Simulation summary

Formula & Symmetry & System & Theory & Remark & Result \\
\hline
alpha-alumina & - & Re at the Al position (ReAl), charge +1, spin 3/2, about C3 symmetry, nucleus: O with 3 Al at 1.86 to 2.01 Å and 1 Re at 1.98 Å, 1.98 Å from the atom with the most spin, mean of 3 alike & PBEsol on HSE06 geometries & the sign means little, as η is near 1 & quadrupolar coupling constant χ of oxygen-17 2.53 MHz \\
β-gallium oxide & C2/m & K at the Ga position (KGa), charge -1, spin 1/2, on the Ga site with 6 O at a mean 2.00 Å, about C1 symmetry & DD-PBE0 on HSE06 geometries & this charge is never the stable one & total net spin on gallium atoms -0.01 electrons; total net spin on potassium atoms 0.03 electrons; total net spin on oxygen atoms 0.99 electrons \\
amorphous In-Ga-Zn oxide (In:Ga:Zn = 2:1:1) & - & O atom (neighbours Ga at 1.97 Å (which has 4 O), Ga at 1.99 Å (4 O), Zn at 2.11 Å (4 O), In at 2.30 Å (6 O); 2.21 Å from the defect) at an O vacancy (charge +2; the missing O was bonded to 1 In, 1 Ga and 1 Zn; nearest metals Ga at 2.1 Å, Zn at 2.1 Å, In at 2.3 Å, In at 3.7 Å and In at 3.8 Å), 1 eV broadening, energy scale calibrated to ZnO's measured peak & r2SCAN with half a core hole & such values missed their lab check; a learned potential made the glass & oxygen K-edge photoabsorption onset (defined by σ reaching 0.25 Mb) 531.98 eV; O K-edge absorption centroid position in the 528–548 eV window 538.66 eV; location of the 1st of 3 maxima in the O K-edge absorption cross-section 534.5 eV; hν at the 2nd of 3 O K-edge absorption maxima 538.1 eV; energy of the 3rd of 3 peaks in the O K-edge XAS spectrum 543.4 eV \\
gaseous AsMe2 & - & name: dimethylarsenic & binary-encounter-Bethe (BEB) theory on G0W0 levels//ωB97X-D3(BJ) & not checked against measurements & total electron-impact ionization cross section Q$_{ion}$(10 eV) 0.364 Å²; total electron-impact ionization cross section Q$_{ion}$(12 eV) 1.09 Å²; total electron-impact ionization cross section Q$_{ion}$(15 eV) 2.37 Å²; total electron-impact ionization cross section Q$_{ion}$(20 eV) 4.99 Å²; total electron-impact ionization cross section Q$_{ion}$(30 eV) 8.42 Å²; total electron-impact ionization cross section Q$_{ion}$(50 eV) 10.7 Å² \\
bare Ta(110) & - & ordered monolayer of the carboxylic acid C7HF5O2 (R-COOH → RCOO* + ½ H2, R = pentafluorophenyl), 3.72 molecules per nm², 2 per cell & rev-vdW-DF2 & this kind of calculation missed its lab check; a carboxylate has bent over, and binds through its carbon too & monolayer thickness (top atom of the uncoated surface to top atom of the molecules, excluding H) 7.4 Å \\
hydroxylated monoclinic ZrO2(-111), with 4.5 bridging OH per nm² & - & N atom (bonded to 3 H, and to Zr of the surface; donating an H bond to O) of intact adsorbed NH3, coverage 0.75 per nm² & r2SCAN+rVV10 & a bond of the surface opens & minimum N–H bond length 1.01 Å; longest N–H bond 1.03 Å; N(adsorbate)-Zr(surface) bond distance 2.40 Å; r(H···O) as hydrogen-bond donor 1.98 Å; z coordinate relative to the highest non-hydrogen atom of the slab without adsorbate 0.7 Å \\
amorphous indium gallium oxide with an atomic In:Ga ratio of 1:5 & - & Ga atom (neighbours O at 1.79, 1.85 and 2.00 Å; H at 1.52 Å; nearest metal Ga at 3.18 Å; 1.52 Å from the defect) at an O vacancy holding one H (charge -1; as H on metal; the missing O was bonded to 1 In and 2 Ga; nearest metals Ga at 1.8 Å, In at 2.1 Å, Ga at 2.1 Å, Ga at 3.4 Å and Ga at 3.6 Å) & r2SCAN ΔSCF & not checked against measurements; a learned potential made the glass; metals trap two of the electrons, and in HSE06 such forms are almost never as stable as charge +1; without the cell's charged background, about 0.2 eV higher per unit of positive charge & Ga 2p XPS binding energy shift vs. the mean over Ga atoms in the defect-free film -0.98 eV \\
amorphous In-Ga-Zn-O (In:Ga:Zn = 3:1:1) & - & O atom (bonded to 4 In; to 3 In without the defect; 3.95 Å from the defect) at interstitial H (charge -1; as a hydroxyl; nearest metals In at 2.4 Å, In at 2.7 Å, In at 2.7 Å, In at 3.0 Å and Ga at 3.2 Å) & DFT-r2SCAN & such values missed their lab check; a learned potential made the glass; the structure isn't a minimum in HSE06; it may ionize in a larger cell; metals trap two of the electrons, and in HSE06 such forms are almost never as stable as charge +1; the sign means little, as η is near 1 & C_Q(¹⁷O) 3.05 MHz; asymmetry parameter η of the electric field gradient tensor 0.95 \\
hexagonal La2O3 & P-3m1 & F on O's site next to N on O's site, charge -1, spin 1/2, on the O site with 6 La at a mean 2.73 Å and the O site with 4 La at a mean 2.39 Å, about Cs symmetry, nucleus: La with 7 O at 2.36 to 2.90 Å, with the most spin, mean of 2 alike & r2SCAN on HSE06 geometries & this charge is never the stable one; the defect's images may have set the spin's place & net spin within the atom's Voronoi cell 0.099 electrons \\
amorphous gallium zinc oxide with an atomic Ga:Zn ratio of 2:1 & - & O atom (bonded to 2 Ga and 1 Zn; 2.79 Å from the defect) at an O vacancy holding one H (charge -1; as H on metal; the missing O was bonded to 2 Ga and 2 Zn; nearest metals Ga at 1.6 Å, Ga at 2.1 Å, Zn at 2.4 Å, Zn at 3.3 Å and Zn at 3.4 Å) & DFT-r2SCAN & not checked against measurements; a learned potential made the glass; metals trap two of the electrons; includes a lasting rearrangement of the glass; without the cell's charged background, about 0.2 eV higher per unit of positive charge; with the core hole its sign may differ & ΔE$_B$(O 1s, initial state) with respect to the pristine-film O average 0.26 eV; O 1s binding energy shift in the initial-state approximation, relative to the same atom without the defect 0.00 eV \\
O-covered ZrN(100) at a coverage of 9.5 O atoms/nm², starting from the clean surface & - & removal of one surface atom as NO(g), 0.84 nm² cell & rev-vdW-DF2//r2SCAN+rVV10 & not checked against measurements; a rebuilt layer, which a real surface needn't reach; an upper bound; the slab may be too thin & E$_{removal}$ (easiest site found, any ligands from the surface) 8.11 eV \\
hydroxyl-terminated monoclinic HfO$_2$(-111) with 2.3 terminal and 2.3 bridged OH per nm² & - & band of the antisymmetric Hf-O stretch of O bonded to three Hf and Mo (one mode per cell) at the reacting site after the step O-MoO2Cl* + H2O → O-MoO2(OH)* + HCl (earlier: MoO2Cl2 binds at O-H and loses Cl as HCl), 1.3 nm² cell & r2SCAN+rVV10 & such values missed their lab check in r2SCAN+rVV10; the product may have lower forms; less sure, as it couples to atoms that were held & harmonic frequency 583 cm-1; harmonic frequency with H replaced by D 582 cm-1 \\
amorphous gallium zinc oxide with an atomic Ga:Zn ratio of 1:5 & - & Zn atom (bonded to 4 O; 2.45 Å from the defect) at interstitial H (charge -1; as a hydroxyl; nearest metals Zn at 2.3 Å, Zn at 2.3 Å, Zn at 2.4 Å, Zn at 2.4 Å and Zn at 2.5 Å) & DFT-r2SCAN & such values missed their lab check; a learned potential made the glass; it may ionize in a larger cell; metals trap two of the electrons, and in HSE06 such forms are almost never as stable as charge +1; includes a lasting rearrangement of the glass & electric quadrupole interaction constant C_Q(⁶⁷Zn) 11.8 MHz; asymmetry parameter η of the electric field gradient tensor 0.53 \\
Cl on O's site in amorphous In-Zn oxide (In:Zn = 1:5) & - & mean over sites, Fermi level at the conduction band minimum, against ½Cl2 and ½O2 & DFT-HSE06 & a learned potential made the glass; not checked against measurements; the sites that gave a value needn't be typical; some sites trap no further electrons; some of its traps are shallow in r2SCAN, and may ionise in a larger cell & ΔE$_f$ (charge -1) 3.38 eV \\
reaction [Sc(C$_2$H$_5$O$_7$P$_2$)(H$_2$O)$_4$](aq) ⇌ [Sc(C$_2$H$_5$O$_7$P$_2$)(OH)(H$_2$O)$_3$]⁻(aq) + H⁺(aq) & - & ligand, in any protonation state: 1-hydroxyethane-1,1-diphosphonate & r2SCAN-D4/SMD//B3LYP-D4 with no outer waters and a literature proton hydration energy & the same calculation in ωB97M-V/SMD missed its lab check; the method's mean absolute error on like measurements is 4.0 log units & acid ionization constant (pK_a) at 25 °C 4.2 \\
bare MgO(100) & - & ordered monolayer of the alcohol C8H18O (R-OH → RO* + H*, R = octyl, H* on a surface anion) & optB88-vdW on rev-vdW-DF2 geometries & not checked against measurements; a small difference, which magnifies errors; at one density or more, protons moved, so the layer isn't quite the equation's product & grafting energy per additional molecule between grafting densities of 3.25 and 3.79 nm⁻² (negative = favourable) -1.5 eV; grafting energy per additional molecule between grafting densities of 3.79 and 4.55 nm⁻² (negative = favourable) -2.2 eV \\
Mo$_3$Si(110) surface reaction HCO* → CH* + O* (Si-terminated slab, 17.7 at./nm² of preadsorbed Si) & - & 1.35 nm² cell & optB88-vdW//rev-vdW-DF2 & the same calculation in rev-vdW-DF2 missed its lab check on clean surfaces' barriers; the surface itself rearranges; the search may have missed a lower arrangement of the layer & activation energy (E$_a$) relative to the adsorbed reactant state 0.38 eV; transition-state destabilisation relative to the clean surface, both energies referenced to the gas (positive = less stable) -0.28 eV \\
one zinc atom adsorbed on the bare (001) face of β-phase Mo$_2$N & - & - & r2SCAN+rVV10 & this method missed its lab check on barriers; the slab's magnetism may be an artefact & minimum activation energy for surface diffusion by hopping 0.866 eV; second-lowest directional hopping barrier for surface diffusion 0.904 eV \\
amorphous In-Ga-Zn-O (In:Ga:Zn = 10:1:1) & - & In atom (bonded to 5 O; 2.87 Å from the defect) at an O vacancy (charge 0; the missing O was bonded to 3 In and 1 Zn; nearest metals In at 2.1 Å, In at 2.1 Å, Zn at 2.6 Å, In at 2.9 Å and Zn at 3.7 Å) & LAK on r2SCAN geometries & such values missed their lab check, which had only other elements; a learned potential made the glass & nuclear quadrupole interaction constant C_Q(¹¹⁵In) -359 MHz \\
niobium at the coincidence-lattice interface of rhodium (111) with the oxygen-terminated (0001) face of α-quartz SiO$_2$ & - & substituting on the most compressed Rh site, one solute atom per 0.81 nm², matched at 13:4 surface cells, rotated by 13.9°, SiO2 strained by -1.5% and -1.5% & DFT-r2SCAN & not checked against measurements; an idealized interface, with no sites tried inside the SiO2; may depend strongly on the coverage & E$_{seg}$ relative to a substitutional site in bulk Rh (negative if bound) -1.84 eV \\
amorphous Ga-Zn oxide (Ga:Zn = 1:1) & - & O atom (bonded to 2 Ga and 1 Zn; 2.75 Å from the defect) at interstitial H (charge -1; as H on metal; nearest metals Zn at 1.6 Å, Zn at 1.8 Å, Ga at 3.1 Å, Ga at 3.1 Å and Zn at 3.3 Å) & DFT-r2SCAN & not checked against measurements; a learned potential made the glass; usually not the lowest form at this charge; without the cell's charged background, about 0.2 eV higher per unit of positive charge; with the core hole its sign may differ & ΔE$_B$(O 1s, initial state) with respect to the pristine-film O average -0.14 eV; O 1s binding energy shift in the initial-state approximation, relative to the same atom without the defect -0.07 eV \\
gas-phase ligand-exchange reaction ZrH$_2$Cl$_2$ + SiH$_4$ → ZrH$_3$Cl + SiH$_3$Cl & - & - & ωB97X-D3(BJ) & - & length of the new zirconium–hydrogen bond in the first reaction product 1.84 Å; Mayer bond order of the new Zr-H bond in the first product 0.96; Hirshfeld atomic charge of zirconium in product 1 0.70 e; length of the newly formed Si–Cl bond in the second product 2.05 Å; Si–Cl Mayer bond order in the second product (new bond) 1.13; Hirshfeld charge on Si in the second product 0.34 e \\
pristine Mo(110) & - & ordered monolayer of the phosphonic acid C6H2F5O3P (R-PO(OH)2 → RPO3H* + ½ H2, R = pentafluorophenyl), 2.86 molecules per nm², 1 per cell & optB88-vdW on rev-vdW-DF2 geometries & not checked against measurements; noisy by about 0.05 eV & substrate work function before coating 4.84 eV \\
ordered Hf$_{0.5}$Zr$_{0.5}$O$_2$ & Pc & Ag at the Hf position (AgHf), polar orthorhombic phase, Hf and Zr in alternate (001) planes, charge 0, spin 1/2, about C1 symmetry, nucleus: O with 2 Zr at 2.09 to 2.10 Å, 1 O at 2.20 Å, 1 Ag at 2.53 Å and 1 Hf at 2.69 Å, with the most spin & DFT-HSE06 & - & l = 1 component of the spin population in the atom's PAW sphere 0.492 electrons \\
AlCl2F(ads) → AlClF(ads) + Cl(ads) on Al-terminated Ni2Al3(10-11) & - & - & harmonic transition-state theory on RPBE//rev-vdW-DF2 & - & log10 of the forward rate constant in s⁻¹ at 200 °C 8.3; log10 of the forward rate constant in s⁻¹ at 300 °C 9.1; log10 of the forward rate constant in s⁻¹ at 400 °C 9.7; log10 k$_b$ (s⁻¹ per site, unit coverages) at 300 °C 9.0; log10 of the probability of reaction per surface impingement from the gas at 300 °C 0.0 \\
β-ZrF4(100) with one added ZrF4 unit & - & reaction Zr(HCOO)* + 3 F* → ZrF3(HCOO)(g) at the added Zr atom (originally bonded to 6 F), 1.54 nm² cell & ωB97M-V//r2SCAN+rVV10 & not checked against measurements & desorption energy of the volatile etch product 2.72 eV \\
amorphous indium zinc oxide with an atomic In:Zn ratio of 2:1 & - & O atom (bonded to 4 Zn at 1.94 to 2.01 Å), defect-free, quenched sample 3 & r2SCAN with semicore states & such values missed their lab check; a learned potential made the glass & C_Q(¹⁷O) -2.06 MHz \\
the aqueous reaction SiF(SiH3)3 + NH2OH → SiF(ONH2)(SiH3)2 + SiH4 & - & undissociated molecules at 1 mol/L in pure water, no explicit solvent & DLPNO-CCSD(T)/CBS//B3LYP-D4 plus ωB97M-V/SMD solvation & checked against only a few measurements & change in Gibbs energy on reaction at 25 °C -87.9 kJ mol⁻¹ \\
single Zr atom on suspended single-layer GaS with one V_S in the top face & - & at the transition state for passing through & r2SCAN+rVV10 & - & atom height above the monolayer mid-plane -3.43 Å; Bader partial charge of zirconium 1.69 e; atomic moment of zirconium by Hirshfeld analysis 0.10 Bohr magnetons; total magnetisation 0.0 Bohr magnetons; d$_{min}$(Zr–S) 2.43 Å; d$_{min}$(Zr–Ga) 2.52 Å \\
aluminum phosphide & F-43m & in shear on (111) along [1-10], other stresses relaxed & DFT-r2SCAN & - & separation of the aluminum–phosphorus neighbours most extended by the load when sheared to 17.5% strain 2.392 Å; separation of the aluminum–phosphorus neighbours most extended by the load when sheared to 21% strain 2.401 Å; separation of the aluminum–phosphorus neighbours most extended by the load when sheared to 24.5% strain 2.411 Å; separation of the aluminum–phosphorus neighbours most extended by the load when sheared to 28% strain 2.422 Å; separation of the aluminum–phosphorus neighbours most extended by the load when sheared to 31.5% strain 2.433 Å; separation of the aluminum–phosphorus neighbours most extended by the load when sheared to 35% strain 2.444 Å \\
gaseous CH2OH & - & name: hydroxymethyl radical & binary-encounter-Bethe (BEB) theory on G0W0 levels//ωB97X-D3(BJ) & not checked against measurements & electron kinetic energy at the ionisation cross-section peak (E$_{peak}$) 83 eV \\
α-quartz GeO2 & P3121 & F on O's site next to F on O's site, charge -1, spin 1/2, about C1 symmetry, nucleus: F with 1 Ge at 1.73 Å, part of the defect, 2.58 Å from the atom with the most spin & DFT-HSE06 & this charge is never the stable one; in a test radical the isotropic part was over 25% off the all-electron value & isotropic part of the fluorine-19 hyperfine coupling 351 MHz; ¹⁹F dipolar hyperfine coupling T (A∥ = A$_{iso}$ + 2T) 30.4 MHz \\